r2SCAN+rVV10 run on LiTl2U2S6 in No. 12 finished: magnetic moment = 0.00 μB per atom